{"formula": "Sn3GeO8", "sg": "Immm", "case": "(001) surface, ending in 2 O over Sn3GeO4", "xc": "r2SCAN", "filled surface states above valence top [eV]": 0.36, "tensile surface stress averaged over directions [N/m]": 0.9}
{"formula": "anticotunnite Li₂O(100) slab", "case": "terminated by Li over Li and 2 O", "xc": "r2SCAN", "filled surface states above valence top [eV]": 0.24, "tensile surface stress averaged over directions [N/m]": 1.8}
{"formula": "C4H6O7Sr", "sg": "P21", "case": "(001) surface, ending in H (out of HO) over half a plane of O, H, Sr, half a plane of O, O (out of HO) and O", "xc": "r2SCAN+rVV10", "filled surface states above valence top [eV]": 0.24, "tensile surface stress averaged over directions [N/m]": 0.1}
{"formula": "Zn₂VO(PO₄)₂(310) slab", "sg": "#108", "case": "terminated by O over O, O and ZnOP", "xc": "r2SCAN+U", "filled surface states above valence top [eV]": 1.09, "empty surface states below conduction bottom [eV]": 0.46, "tensile surface stress averaged over directions [N/m]": 0.6}
{"formula": "Sr₂Ni(PO₄)₂(010) slab", "sg": "#14", "case": "terminated by Sr over O", "xc": "r2SCAN+U", "filled surface states above valence top [eV]": 0.14, "empty surface states below conduction bottom [eV]": 0.49, "tensile surface stress averaged over directions [N/m]": 0.4}
{"formula": "Bi2SiO5", "sg": "Cmc21", "case": "(310) surface, ending in O over O", "xc": "r2SCAN", "filled surface states above valence top [eV]": 0.48, "tensile surface stress averaged over directions [N/m]": 0.1}
{"formula": "Zn3V2O8", "sg": "Cmce", "case": "(110) surface, ending in O over half a plane of O and ZnVO", "xc": "r2SCAN", "filled surface states above valence top [eV]": 0.25, "tensile surface stress averaged over directions [N/m]": 1.1}
{"formula": "SrMgAsF", "sg": "P4/nmm", "case": "(101) surface, ending in Sr over MgF", "xc": "r2SCAN", "filled surface states above valence top [eV]": 0.23, "tensile surface stress averaged over directions [N/m]": 0.3}
{"formula": "α-Sr₂V₂O₇(100) slab", "sg": "#2", "case": "terminated by 2 O over O", "xc": "r2SCAN", "filled surface states above valence top [eV]": 0.68, "tensile surface stress averaged over directions [N/m]": 0.5}
{"formula": "SnGe₂O₆(110) slab", "sg": "#15", "case": "terminated by O over O and Sn", "xc": "r2SCAN", "filled surface states above valence top [eV]": 0.15, "empty surface states below conduction bottom [eV]": 0.14, "tensile surface stress averaged over directions [N/m]": 2.2}
{"formula": "Fe₂ScF₉(101̄0) slab", "sg": "#164", "case": "terminated by half a layer of F over FeF, 2 F and ScF", "xc": "r2SCAN+U", "filled surface states above valence top [eV]": 0.53, "tensile surface stress averaged over directions [N/m]": 0.1}
{"formula": "Ga₂VMoO₆(001) slab", "sg": "#15", "case": "terminated by 3 O over Ga", "xc": "r2SCAN+U", "filled surface states above valence top [eV]": 0.63, "tensile surface stress averaged over directions [N/m]": 1.1}
{"formula": "BiO₂(110) slab", "sg": "#15", "case": "terminated by half a layer of Bi over O", "xc": "r2SCAN", "filled surface states above valence top [eV]": 0.63, "tensile surface stress averaged over directions [N/m]": 0.4}
{"formula": "Cu₂O₃(0001) slab", "sg": "#167", "case": "terminated by Cu over 3 O", "xc": "r2SCAN", "filled surface states above valence top [eV]": 0.25, "empty surface states below conduction bottom [eV]": 0.22, "tensile surface stress averaged over directions [N/m]": -1.1}
{"formula": "orthorhombic HgO(011) slab", "case": "terminated by O over 2 Hg", "xc": "r2SCAN+rVV10", "filled surface states above valence top [eV]": 0.12, "tensile surface stress averaged over directions [N/m]": 0.1}
{"formula": "Sr3Sn2O7", "sg": "I4/mmm", "case": "(100) surface, ending in Sr3Sn2O7 over Sr3Sn2O7", "xc": "r2SCAN", "filled surface states above valence top [eV]": 0.34, "empty surface states below conduction bottom [eV]": 0.79, "tensile surface stress averaged over directions [N/m]": 1.5}
{"formula": "α-Mn₂SiO₄(100) slab", "case": "terminated by Mn over 2 O", "xc": "r2SCAN+U", "filled surface states above valence top [eV]": 0.26, "empty surface states below conduction bottom [eV]": 0.18, "tensile surface stress averaged over directions [N/m]": -1.3}
{"formula": "Lu2O2(O2)", "sg": "C2/m", "case": "(010) surface, ending in LuO2 over LuO2", "xc": "r2SCAN", "filled surface states above valence top [eV]": 0.42, "empty surface states below conduction bottom [eV]": 0.76, "tensile surface stress averaged over directions [N/m]": 0.9}
{"formula": "Rb₂VO(P₂O₇)", "sg": "#19", "case": "(011) facet, terminated by O (out of 3 O) over 2 O (out of 3 O) and RbO", "xc": "r2SCAN+U", "filled surface states above valence top [eV]": 1.40, "tensile surface stress averaged over directions [N/m]": 0.2}
{"formula": "BaSr₂V₂O₈(011̄5) slab", "sg": "#166", "case": "terminated by 3 O over O", "xc": "r2SCAN", "filled surface states above valence top [eV]": 0.20, "tensile surface stress averaged over directions [N/m]": 0.8}
{"formula": "Ga(SO4)F", "sg": "P-1", "case": "(011) surface, ending in O over S", "xc": "r2SCAN", "filled surface states above valence top [eV]": 1.09, "tensile surface stress averaged over directions [N/m]": 1.1}
{"formula": "SrAgTeF(102) slab", "sg": "#129", "case": "terminated by AgF over Te", "xc": "r2SCAN", "filled surface states above valence top [eV]": 0.48, "tensile surface stress averaged over directions [N/m]": 0.4}
{"formula": "C₆H₄Cl₂CuN₂S(100) slab", "sg": "#11", "case": "terminated by 2 Cl over C₄N₂H₂S", "xc": "r2SCAN+rVV10", "filled surface states above valence top [eV]": 0.17, "tensile surface stress averaged over directions [N/m]": 0.0}
{"formula": "CdS", "sg": "P63mc", "case": "(21-30) surface, ending in CdS over CdS", "xc": "r2SCAN+rVV10", "filled surface states above valence top [eV]": 1.04, "tensile surface stress averaged over directions [N/m]": 0.1}
{"formula": "NdP₃O₉(110) slab", "sg": "#20", "case": "terminated by NdO over 2 O", "xc": "r2SCAN", "remark": "4f levels left out", "filled surface states above valence top [eV]": 0.58, "empty surface states below conduction bottom [eV]": 0.42, "tensile surface stress averaged over directions [N/m]": 0.4}
{"formula": "RbGdS₂(101̄1) slab", "sg": "#166", "case": "terminated by half a layer of Rb over S", "xc": "r2SCAN+rVV10", "filled surface states above valence top [eV]": 0.19, "tensile surface stress averaged over directions [N/m]": 0.4}
{"formula": "ordered Ga₁.₇₅Al₀.₂₅O₃(010) slab", "sg": "#2", "case": "terminated by O over Ga, O and Ga", "xc": "r2SCAN", "filled surface states above valence top [eV]": 0.54, "tensile surface stress averaged over directions [N/m]": -0.7}
{"formula": "V3O5F3", "sg": "Cc", "case": "(010) surface, ending in F over F and 2 O", "xc": "r2SCAN+U", "filled surface states above valence top [eV]": 0.36, "tensile surface stress averaged over directions [N/m]": -0.8}
{"formula": "NaCaMn₂(HPO₄)₂(PO₄)", "sg": "#15", "case": "(101̄) facet, terminated by O (out of MnPO₂) over O, MnPO (out of MnPO₂) and O", "xc": "r2SCAN+U", "filled surface states above valence top [eV]": 0.13, "empty surface states below conduction bottom [eV]": 0.33, "tensile surface stress averaged over directions [N/m]": 1.0}
{"formula": "vacancy-ordered double perovskite K₂PtBr₆(331) slab", "case": "terminated by 2 Br (out of KBr₃) over KBr (out of KBr₃) and Pt", "xc": "r2SCAN+rVV10", "filled surface states above valence top [eV]": 0.12, "tensile surface stress averaged over directions [N/m]": 0.1}
{"formula": "Cu₂MoO₅(101̄) slab", "sg": "#12", "case": "terminated by O over O", "xc": "r2SCAN", "filled surface states above valence top [eV]": 0.14, "tensile surface stress averaged over directions [N/m]": 0.0}
{"formula": "LaPdSbO₆(101̄2) slab", "sg": "#163", "case": "terminated by 2 O over 2 O and PdSb", "xc": "r2SCAN", "filled surface states above valence top [eV]": 0.77, "empty surface states below conduction bottom [eV]": 0.58, "tensile surface stress averaged over directions [N/m]": 0.9}